{"compound": "product complex (PC) for the ligand exchange RhCl3(g) + AlH3(g) → RhHCl2(g) + AlH2Cl(g)", "system": "S = 0", "method": "ωB97M-V//ωB97X-D3(BJ)", "remark": "not checked against measurements; a ground state's spin is unsure", "enthalpy at 298 K relative to the separated reactants [kJ/mol]": -462.8}
{"compound": "unsaturated Si bond on an Si atom bonded to one Ge, one O and one Si near the interface of HfO2/SiO2 on Si0.5Ge0.5(001) with the in-plane lattice constant of Si", "system": "0.7 Å into the Si0.5Ge0.5 from interface 1, the upper (001) face of Si0.5Ge0.5 against SiO2, total charge 0, reaction: Si• + HF → Si-F + H", "method": "RPBE", "remark": "one path at one site in one model; the released atom ends up bonded, not free; not checked against measurements", "energy of the initial state relative to the neutral dangling bond alone and HF in the gas [eV]": 0.27, "energy of the transition state relative to the neutral dangling bond alone and HF in the gas [eV]": 1.14, "reaction energy from separated reactants to separated products [eV]": 0.30}
{"compound": "bare wurtzite ZnO(10-10)", "system": "reaction Zn* + 2 HCl(g) + DME(g) → Zn vacancy holding 2 H + ZnCl2(DME)(g) (DME = 1,2-dimethoxyethane) at a top Zn atom (originally bonded to 3 O), 1.34 nm² cell", "method": "ωB97M-V//r2SCAN+rVV10", "remark": "not checked against measurements", "overall reaction energy per atom removed [eV]": -2.39}
{"compound": "InGaZnO4 in a low-density amorphous state at 5.24 g/cm³", "system": "Zn atom (neighbours O at 1.96, 1.98 and 2.03 Å; nearest metal Ga at 2.77 Å; 1.81 Å from the defect) at an O vacancy (charge +1; the missing O was bonded to 1 Ga and 2 Zn; nearest metals Ga at 1.5 Å, Zn at 1.8 Å, Zn at 2.1 Å, Zn at 3.4 Å and Ga at 3.6 Å)", "method": "LAK on r2SCAN geometries", "remark": "a learned potential made the glass; this form is never the stable one in HSE06", "net s spin on the atom (in its PAW sphere) [electrons]": 0.074, "net p spin on the atom (in its PAW sphere) [electrons]": 0.056, "net d spin on the atom (in its PAW sphere) [electrons]": 0.001}
{"compound": "Ir(acac)2 adsorbed on Ir(211)", "system": "acac: acetylacetonate", "method": "r2SCAN+rVV10//rev-vdW-DF2", "remark": "the same calculation in rev-vdW-DF2 missed its lab check", "formation energy (against Ir(s), CH4(g), H2O(g) and H2(g)) [eV]": 8.09}
{"compound": "free-standing (100) nanosheet of β-Ga2O3 (C2/m) containing 4 layers of cations", "system": "Miller indices referred to a 12.2 × 3.0 × 5.8 Å cell, clean surface", "method": "PBEsol on r2SCAN+rVV10 geometries", "remark": "not checked against measurements", "surface energy (mean of both faces) [J/m²]": 0.6, "energy relative to the bulk β (C2/m) phase [meV per cation]": 161.5, "magnitude of the difference between its faces' vacuum levels [eV]": 0.01}
{"compound": "gaseous AlH3(NHMe2)⁺", "system": "doublet, cation of: (dimethylamine)trihydridoaluminium", "method": "ωB97X-D3(BJ)", "zero-point energy [eV]": 3.117}
{"compound": "bare InP(110)", "system": "reaction Mg(C5H5)2(g) → MgC5H5* + C5H5* (dissociative adsorption; MgC5H5 goes to the P atom and C5H5 to the In atom) at two bonded surface atoms (bare In and bare P), cell cross-section 1.47 nm² parallel to the surface", "method": "ωB97M-V//r2SCAN+rVV10", "remark": "r2SCAN+rVV10 missed its lab check on barriers; a higher saddle may lie on the way; the saddle covers only part of the step; the saddle may be that of another motion", "activation barrier (from the adsorbed state) [eV]": 1.01, "transition-state energy (relative to the separated reactants) [eV]": -0.28, "reverse barrier (from the adsorbed state) [eV]": 0.77, "overall barrier (largest rise from any state to a later one) [eV]": 1.01}
{"compound": "transfer of one hydrogen atom from N2H4* to the surface, leaving NH2NH*, on Ru(0001) initially covered with 1.9 EtCp groups/nm²", "system": "1.59 nm² of surface per periodic cell", "method": "rev-vdW-DF2", "remark": "this method missed its lab check on clean surfaces' barriers; the clean surface's cell may differ in width", "energy of the transition state less that on the clean surface, both relative to the gas [eV]": 0.57}
{"compound": "zinc-blende GaAs", "system": "Si_As-Si_Ga complex, C3v-symmetric defect, net charge 0", "method": "HSE06 at r2SCAN's lattice", "bond length Si-Si (at the defect, 64-site cell, one k-point) [Å]": 2.345}
{"compound": "polar orthorhombic (Pca21) Hf0.5Zr0.5O2 with Gd on 6.25% of the cation sites, Si on 3.12% of the cation sites and compensating vacancies on 1.56% of the O sites", "system": "stress-free, one quasi-random Zr15Hf14Gd2SiO63 cell, uniform polarization reversal through the tetragonal structure", "method": "r2SCAN+rVV10", "remark": "not checked against measurements", "switching barrier [meV per formula unit]": 45.8, "energy of the reversed state relative to the start, with the dopants left in place [meV per formula unit]": 34.9, "spontaneous polarization (half the charge switched along c) [μC/cm²]": 43.3}
{"compound": "MoO* → Mo* + O* on Mo(111)", "method": "RPBE//rev-vdW-DF2", "remark": "this method puts whole depositions too far uphill", "reaction energy (each species adsorbed separately) [eV]": 0.47}
{"compound": "the reaction SiClI2* → SiI2* + Cl* on Ru/Si-terminated CsCl-type RuSi(110)", "method": "harmonic transition-state theory on r2SCAN+rVV10//rev-vdW-DF2", "remark": "the same calculation in rev-vdW-DF2 missed its lab check on barriers; the saddle is mainly another motion than the bond's breaking", "log10 of the forward rate constant in s⁻¹ (200 °C)": 1.0, "log10 of the forward rate constant in s⁻¹ (300 °C)": 3.1, "log10 of the forward rate constant in s⁻¹ (400 °C)": 4.6, "log10 of the backward rate constant in s⁻¹ (300 °C, per site at unit coverages)": 11.3}
{"compound": "clean Ru(0001) vs. methylated amorphous SiO2 as a proxy for SiOCH, with Si-CH3 and OH densities of 2.8 and 1.4 nm⁻²", "system": "initial uptake of RuO4 after the inhibitor C6H6 (100 Pa; a full layer wherever it stays), under 10 Pa of precursor", "method": "transition-state theory on r2SCAN+rVV10 (no better than guessing on published processes)", "remark": "this method missed its lab check on sticking probabilities; first steps on ideal surfaces, not a film's selectivity; one patch of a glass that a learned potential made; the slab may have a lower form; this approach missed its lab check on selectivity; uptake on Ru(0001) may be too high; uptake on SiOCH may be too low", "log10 of the uptake rate on Ru(0001) over that on SiOCH (150 °C)": 13.2, "log10 of the uptake rate on Ru(0001) over that on SiOCH (250 °C)": 11.5}
{"compound": "gas-phase dissociative ionization e⁻ + AlMe(NHtBu) → AlMe + NHtBu⁺ (rearranged) + 2 e⁻", "method": "PBE0-D3(BJ)//ωB97X-D3(BJ)", "remark": "not checked against measurements", "thermochemical threshold energy at 0 K [eV]": 7.69}
{"compound": "non-crystalline In–Ga–Zn oxide with [In]:[Ga]:[Zn] = 1:3:6", "system": "O atom (bonded to 1 In, 1 Ga and 1 Zn; 3.93 Å from the defect) at an O vacancy holding one H (charge +1; as H on metal; the missing O was bonded to 1 Ga and 2 Zn; nearest metals Ga at 1.8 Å, Zn at 1.9 Å, Zn at 2.3 Å, Zn at 2.6 Å and Ga at 3.3 Å)", "method": "HSE06 on r2SCAN geometries", "remark": "such values missed their lab check; a learned potential made the glass", "quadrupole coupling C_Q of ¹⁷O [MHz]": 5.52}
{"compound": "gas-phase ion-pair formation e⁻ + iPrNH2 → NHiPr⁺ (rearranged) + H⁻ + e⁻", "system": "parent molecule: isopropylamine", "method": "B2GP-PLYP-D3(BJ)//ωB97X-D3(BJ)", "remark": "not checked against measurements", "thermochemical threshold energy at 0 K [eV]": 8.45}
{"compound": "amorphous InZnO_x (In/Zn = 1/3)", "system": "O atom (bonded to 1 In and 3 Zn; 2.54 Å from the defect) at interstitial H (charge -1; as a hydroxyl; nearest metals Zn at 2.2 Å, Zn at 2.3 Å, Zn at 2.4 Å, Zn at 2.6 Å and In at 2.8 Å)", "method": "r2SCAN", "remark": "such values missed their lab check; a learned potential made the glass; it may ionize in a larger cell; metals trap two of the electrons, and in HSE06 such forms are almost never as stable as charge +1", "quadrupole coupling C_Q of ¹⁷O [MHz]": 2.73, "field-gradient asymmetry η": 0.80}
{"compound": "non-crystalline In–Ga–Zn oxide with [In]:[Ga]:[Zn] = 1:1:4", "system": "O atom (bonded to 1 In, 1 Ga and 1 Zn; 3.09 Å from the defect) at an O vacancy (charge 0; the missing O was bonded to 1 In, 1 Ga and 1 Zn; nearest metals In at 1.1 Å, Zn at 1.8 Å, Ga at 2.9 Å, Zn at 3.1 Å and Zn at 3.3 Å)", "method": "LAK on r2SCAN geometries", "remark": "such values missed their lab check; a learned potential made the glass", "quadrupole coupling C_Q of ¹⁷O [MHz]": 4.10}
{"compound": "Mg-doped tetragonal (P42/nmc) ZrO2 with Mg on 3.12% of cation sites and compensating vacancies on 1.56% of O sites", "system": "in-plane lattice fixed to the polar phase's (111) plane at -2% biaxial strain, most stable orientation of this phase, one Zr31MgO63 special quasirandom structure", "method": "r2SCAN+rVV10", "volume per cation site [Å³]": 33.28, "mean in-plane stress (positive if tensile) [GPa]": -2.5}
{"compound": "gas-phase ligand-exchange reaction CuI + Zn(C2H5)2 → Cu(C2H5) + Zn(C2H5)I", "method": "collision-limit rate theory on ωB97M-V//ωB97X-D3(BJ)", "remark": "not checked against measurements; no saddle was found, and the real rate may be far lower", "log10 of an upper bound on the reaction probability per collision (100 °C, high-pressure limit)": -0.9, "log10 of an upper bound on the reaction probability per collision (200 °C, high-pressure limit)": -0.7, "log10 of an upper bound on the reaction probability per collision (300 °C, high-pressure limit)": -0.5, "log10 of an upper bound on the reaction probability per collision (400 °C, high-pressure limit)": -0.4}
{"compound": "α-GaN", "system": "Si_Ga-V_N complex, total magnetization (μB): 1 for q = +3, 0 for q = +2, metastable minimum for q = +2", "method": "HISS", "remark": "one charge is never the lowest (negative U); the pair isn't bound at some charges; such barriers missed their lab check, and real ones can be far lower", "Marcus capture barrier (electron capture at charge +3) [eV]": 1.03, "classical capture barrier from the configuration-coordinate curves (hole capture at charge +2) [eV]": 0.00, "Marcus capture barrier (hole capture at charge +2) [eV]": 0.01}
{"compound": "the reaction NiCp(NO)* → Ni(Cp)* + NO* on Ni/Si-terminated NiSi(010) (axes b < a < c)", "method": "harmonic transition-state theory on RPBE//rev-vdW-DF2", "log10 of the forward rate constant in s⁻¹ (200 °C)": 9.8, "log10 of the forward rate constant in s⁻¹ (300 °C)": 10.4, "log10 of the forward rate constant in s⁻¹ (400 °C)": 10.7, "log10 of the backward rate constant in s⁻¹ (300 °C, per site at unit coverages)": 7.7, "log10 of the reaction probability per collision from the gas (300 °C)": 0.0}
{"compound": "the gas-phase reaction W(NEtMe)6 → WH(NEtMe)5 + MeN=CHMe", "method": "transition-state theory on ωB97M-V//PBE0-D3(BJ)", "remark": "not checked against measurements", "log10 of the high-pressure rate constant in s⁻¹ (200 °C)": -16.1, "log10 of the high-pressure rate constant in s⁻¹ (300 °C)": -11.0, "log10 of the high-pressure rate constant in s⁻¹ (400 °C)": -7.4}